CH<sub>3</sub>N(C)CH<sub>2</sub>CN(CH<sub>3</sub>)CH<sub>3</sub>(ads) on Ni(111) by rev-vdW-DF2 -> d<sub>min</sub>(C–Ni), adsorbate C to surface Ni 1.86 angstrom, d<sub>min</sub>(N–Ni), adsorbate N to surface Ni 2.01 angstrom, r<sub>max</sub>(C–N), adsorbate-internal bonds 1.48 angstrom, adsorbate C–C bond length 1.54 angstrom
Ni(EtCp)2 adsorbed on Ni-terminated δ-Ni2Si(100) (axes b < a < c) by rev-vdW-DF2 -> d<sub>min</sub>(C–Ni), adsorbate C to surface Ni 2.09 angstrom, maximum C–C bond distance in the adsorbate 1.53 angstrom, r<sub>max</sub>(Ni–C), adsorbate-internal bonds 2.18 angstrom
CH<sub>3</sub>CCC(CH<sub>3</sub>)O adsorbed on the Al/Ni-terminated NiAl(110) surface by rev-vdW-DF2 -> d<sub>min</sub>(C–Ni), adsorbate C to surface Ni 1.96 angstrom, d<sub>min</sub>(C–Al), adsorbate C to surface Al 2.08 angstrom, d<sub>min</sub>(O–Al), adsorbate O to surface Al 1.89 angstrom, maximum C–C bond distance in the adsorbate 1.53 angstrom, intramolecular C–O bond length of the adsorbed species 1.30 angstrom